Calculated properties

We ran PET-MAD-S 1.6 (machine-learned potential) on Ti₃TaAl₂N₂ (P-3m1) (-1.5% uniaxial strain along [11-20]) and found that its volume per atom is 13 Å³/atom.
When Bi₂S₃ (P-42₁c) is calculated with DFT-HSE06, the calculated Eg is 2.0 eV. Measurements on Bi2S3 (Pnma) find a band gap of 1.27 eV.
When C4H5BrAtN3 (P-1) is calculated with rVV10, the calculated Eg is 1.6 eV.
When Y₄SeTe₅ (C2/m) (on the lattice of Y4STe5) is calculated with optB88-vdW, the average DOS within approximately ±0.2 eV of the Fermi level is 0.181 states/eV per atom.
When GaAl₂B₂P₄N (Imm2) is calculated with DFT-r2SCAN, the formation energy per atom is -0.4 eV/atom.
When L21 TiPd₂Al is calculated with DFT-HSE06, the volume per atom is 15 Å³/atom.
When ZrTa2C3 (I4/mmm) (+1.2% uniaxial strain along [100]) is calculated with optB88-vdW, the average DOS within approximately ±0.2 eV of the Fermi level is 0.305 states/eV per atom.
When RbMnP (P4/nmm) is calculated with DFT-PBEsol, the net magnetic moment μ is 0.5 μB/atom.
We ran DFT-PBEsol on MoFeIrSi (R3m) and found that its formation energy per atom is -0.3 eV/atom.
When KScIn₂Br₆ (R3) is calculated with OFR2 (remark: doubtful: it includes the strain energy of another functional's geometry), the formation energy per atom is -1.5 eV/atom.
When Nb₃Ru₄Al (R-3m) is calculated with PET-MAD-S 1.6 (machine-learned potential), the formation energy per atom is -0.5 eV/atom.
We ran DFT-r2SCAN on TiNi7 (P-6m2) and found that its net magnetic moment μ is 0.3 μB/atom.
We ran DFT-r2SCAN on Y₂Pt₂In (Immm) and found that its ρ_calc is 10.31 g cm⁻³, its mean nearest-neighbour (NN) spacing is 2.788 Å, its cell parameter a is 4.555 Å, its unit-cell edge length b is 5.824 Å, its c lattice constant is 8.291 Å and its average distance from the Pt site to its first coordination shell is 2.649 Å.
We ran MACE-MPA-0 (machine-learned potential) on HfCo₈ (I4/mmm) (remark: without LO-TO splitting) and found that its highest-frequency Γ mode without LO–TO splitting is 245 cm⁻¹.
When Cr₂AlC MAX phase is calculated with DFT-PBEsol, the formation energy per atom is -0.2 eV/atom.
When Mn2Co3Si (P63/mmc) is calculated with DFT-r2SCAN, the isotropic aggregate VS is 3.413 km s⁻¹ and the elastic Debye temperature θD is 492.3 K.
We ran DFT-HSE06 on ReNb₂WSe₈ (P-6m2) (remark: doubtful: it includes the strain energy of another functional's geometry) and found that its formation energy per atom is -0.7 eV/atom.
We ran DFT-r2SCAN on V₂Fe (I4/mmm) (on the lattice of V2Ru) (remark: doubtful) and found that its B0 is 134 GPa.
We ran DFT-r2SCAN on CsK₂TlCl₄ (P2/m) (+1.5% biaxial strain in the (010) plane) and found that its CBM effective mass is 0.72 mₑ.
When AgCrP₂S₆ (P2/c) (+1.2% uniaxial strain along [001]) is calculated with rev-vdW-DF2 (remark: not the ground state), the net magnetic moment μ is 0.3 μB/atom.
When CoNi₅ (P-62m) is calculated with PET-OMat-S (machine-learned potential), the G_Hill is 84.93 GPa, the aggregate Young's modulus Y (VRH) is 222.8 GPa, the C11 is 328.7 GPa, the C12 is 145.6 GPa, the C13 is 115.9 GPa and the C33 is 363.2 GPa.
When FeAlO₄ (P2₁/c) (on the lattice of RuAlO4) is calculated with DFT-PBEsol, the average DOS within approximately ±0.4 eV of the Fermi level is 0.362 states/eV per atom, the spin polarisation in the vicinity of the Fermi level is -38.88 % and the largest single-site spin moment (m_max) is 2.123 Bohr magnetons.
When rhombohedral BiAlO₃ (R3c) (+2% biaxial strain in the (10-10) plane) is calculated with DD-r2SCANH (remark: doubtful: the step to a band edge, which was taken from another method's bands, may not hold here), the calculated Eg is 4.9 eV.
We ran DFT-r2SCAN on KYbBr₃ (Pm-3m) (-0.75% biaxial strain in the (111) plane) and found that its CBM effective mass is 0.38 mₑ.